Q: What does DD-PBE0 on HSE06 geometries give for N on O's site next to Sc on Hf's site in HfO2 (space group Pca21) (charge +3, spin 1/2, on the O site with 3 Hf at a mean 2.10 Å, about C1 symmetry, nucleus: Hf with 6 O at 2.04 to 2.23 Å and 1 N at 2.30 Å, 2.3 Å from the atom with the most spin) (remark: the electron may be partly the host's own; the isotropic part lacks core polarization)?
A: The Hf-177 isotropic HFCC is -7.98 MHz and the ¹⁷⁷Hf anisotropic hyperfine parameter b (A∥ = a + 2b) is 0.87 MHz.